When a pair made of a substitutional Mg impurity at the Hf site and a substitutional Y impurity at the Hf site (MgHf–YHf) in orthorhombic HfO2 (Pca2_1) (minimum-energy configuration at every charge state) is calculated with DFT (r2SCAN) (remark: the supercell may bias an open shell's anisotropy; not checked against measurements), the lowest principal value of the force dipole tensor at defect charge q = 0 (positive when it dilates the crystal) is -1.4 eV, the middle principal value of the elastic dipole tensor Pij at q = 0 (positive = expands the crystal) is 14.2 eV and the P1 in the 0 charge state (elastic dipole principal values ordered P1 ≥ P2 ≥ P3, positive for dilatation of the crystal) is 19.9 eV. We ran DFT (r2SCAN) on a pair made of a substitutional Ga impurity at the Si site and a substitutional S impurity at the O site (GaSi–SO) in quartz (SiO2) (P3_221) (minimum-energy configuration at every charge state) (remark: not checked against measurements) and found that its lowest of the three principal elastic dipole components, charge -1, Fermi level pinned to the VBM (positive = lattice dilation) is 3.5 eV, its second-largest principal value of the elastic dipole tensor Pij at q = -1 with the Fermi level at the valence band edge (positive sign for expansion) is 5.6 eV and its highest elastic dipole principal value for the defect with charge -1, Fermi level at the top of the valence band (expansion positive) is 12.6 eV.